Hg2SiTe4 in No. 82 by r2SCAN+rVV10 (remark: without LO-TO splitting) → highest phonon wavenumber at q = 0 (without LO–TO splitting) 366 cm^-1
Cu3(PO4)F3 in No. 146 by DFT-r2SCAN (remark: without LO-TO splitting) → highest phonon wavenumber at q = 0 (without LO–TO splitting) 1034 cm^-1
Ti(N3)Cl3 in P-1 by r2SCAN+rVV10 (remark: without LO-TO splitting) → highest phonon wavenumber at q = 0 (without LO–TO splitting) 2215 cm^-1
LuTaO4 (lutetium tantalate) in No. 88 by DFT-r2SCAN (remark: without LO-TO splitting) → highest phonon wavenumber at q = 0 (without LO–TO splitting) 816 cm^-1